Computed values

Si: the Si(001) surface with 1 B, 1 Cl and 3 H added, and 1 Si removed, structure 7ce710 was studied in PBEsol, where its energy difference ΔE with respect to the starting configuration equals -0.13 eV.